Simulation summary

formula	method	result	experiment
rock salt MgO	r²SCAN+rVV10	density 3.65 g/cm³; energy above competing phases -1591 meV/atom; cohesive energy 5.37 eV/atom	density = 3.58 g/cm³ (magnesia), cohesive energy = 1000 kJ/mol (enthalpy of atomization)
orthorhombic FeB4	r²SCAN	density 4.63 g/cm³; cohesive energy 5.98 eV/atom; states at Fermi level 0.287 per eV per atom	-